rutile-type TiO₂–GeO₂ superlattice with (110) interfaces, 3 and 1 cation planes in turn, stress-free; PBEsol (remark: not checked against measurements); energy relative to 0.75 rutile TiO2 + 0.25 rutile GeO2: 16.5 meV per formula unit